DFT results

compound & case & functional & remark & core-level O 1s binding energy (from the vacuum level of the adsorbate-free surface, calibrated to one measured line) [eV] & core-level O 1s binding-energy shift (relative to the substrate's own line) [eV] \\
\hline
α-cristobalite SiO2(101) with 4.9 single silanols per nm² & surface O atom (bonded to Si, and to Si of the adsorbate; 0.1 Å above the adsorbate-free surface's top heavy atom) beside the adsorbed product of the step O-SiH2(NEt2)* + H → O-SiH(NEt2)* + H2 (earlier: SiH2(NEt2)2 binds at O-H and loses NEt2 as HNEt2), coverage 0.61 per nm² & PBEsol ΔSCF on r2SCAN+rVV10 geometries & its lab check passed, but had no case like this; the product may have lower forms & 537.79 & -0.15 \\
hydroxylated α-Al2O3(0001), with 15.3 bridging OH per nm² & surface O atom (bonded to 2 Al, and to Si of the adsorbate; accepting an H bond from O; 0.2 Å above the adsorbate-free surface's top heavy atom) beside the adsorbed product of the step O-H* + SiMe3Cl → O-SiMe3* + HCl, coverage 0.73 per nm² & PBEsol ΔSCF on r2SCAN+rVV10 geometries & its lab check passed, but had no case like this; the product may have lower forms & 534.99 & 0.64 \\